Simulation summary

| Compound | System | Functional | Oxygen-17 hyperfine interaction tensor eigenvalue closest to zero [MHz] | Intermediate-magnitude principal value of the ¹⁷O hyperfine tensor [MHz] | Principal component of A(¹⁷O) with the largest absolute value [MHz] | Core-polarization contribution to the ¹⁷O isotropic hyperfine coupling constant [MHz] |
|---|---|---|---|---|---|---|
| m-ZrO₂ | W dopant on a Zr site (W_{Zr}), charge +1, spin 1/2, about C1 symmetry, nucleus: O with 1 W at 2.02 Å and 2 Zr at 2.10 Å, 2.02 Å from the atom with the most spin | HSE06 | 3.89 | -5.51 | 5.72 | 0.59 |